Computed values

When the MoF4Cl⁺ + F dissociation pathway of isolated MoF5Cl⁺ is calculated with ωB97M-V//ωB97X-D3(BJ) (remark: not checked against measurements), the E_diss at 0 K is 1.69 eV.
We ran ωB97M-V//ωB97X-D3(BJ) on the gas-phase dissociation GaF3(SMe2)⁻ (in loosely held pieces) → GaF2(SMe2) + F⁻ (remark: not checked against measurements) and found that its E_diss at 0 K is 3.27 eV.
We ran ωB97M-V//ωB97X-D3(BJ) on the breakup of the free negative ion VO(NH2)3⁻ into V(NH2)3⁻ and O fragments (remark: not checked against measurements; unsure, as CCSD(T) disagrees) and found that its E_diss at 0 K is 6.62 eV.
We ran ωB97M-V//ωB97X-D3(BJ) on the gas-phase dissociation ZrCl2(NEtMe)⁺ (rearranged) → ZrCl(NEtMe)⁺ (rearranged) + Cl (remark: not checked against measurements) and found that its E_diss at 0 K is 4.66 eV.